Calculated properties

LDA run on BeBrCl in Ima2, +2% strain along [001], no Poisson relaxation (remark: doubtful) finished: hole mass (harmonic mean over directions) = 4.006 m_e
LDA run on B2 RuV, under biaxial strain of +1% in the (001) plane finished: density of states within about 0.2 eV of the Fermi level = 1.524 states/eV per atom, mean Fermi velocity = 3.160 10⁵ m/s, energy relative to the unstrained cell = 2.545 meV/atom, mean in-plane stress, positive in tension = 3.127 GPa
PBE run on MnO6Sr2Ti in P4/mmm, under biaxial strain of -1.6% in the (001) plane (remark: not the ground state; doubtful) finished: density of states within about 0.2 eV of the Fermi level = 0.069 states/eV per atom, spin polarisation near the Fermi level = 75.92 %
PBE run on KLiNb2O6 in R3 finished: density = 4.179 g/cm³, mean distance to the nearest neighbour = 1.985 Å, lattice constant a = 5.636 Å, lattice constant c = 14.21 Å